Calculated properties

| Crystal | Space group | Case | Theory | Result |
|---|---|---|---|---|
| cubic Laves phase Co₂Nb | - | Zr_Nb defect, substituted fraction x = 1/8 | optB86b-vdW | density of states N(E) averaged over approximately EF ± 0.4 eV 1.559 states/eV per atom; spin polarisation near the Fermi level -1.07 %; net μ_spin per cell 0.706 μ_B; largest local spin magnetic moment μ_spin 0.049 μ_B |
| L12 Ni₃Pd | Pm3̄m, cubic | - | PBE | density of states N(E) averaged over approximately EF ± 0.4 eV 1.464 states/eV per atom; spin polarisation near the Fermi level -67.04 %; largest local spin magnetic moment μ_spin 0.759 μ_B |
| MoN₂W | P6̄m2, hexagonal | O_N defect, biaxial ε∥ = +1% on (0001), 5.56% O | PBE | density of states N(E) averaged over approximately EF ± 0.4 eV 0.526 states/eV per atom |
| CSi₅ | C2/m, monoclinic | As_C defect, substituted fraction x = 1/6 | LDA | density of states N(E) averaged over approximately EF ± 0.4 eV 0.105 states/eV per atom |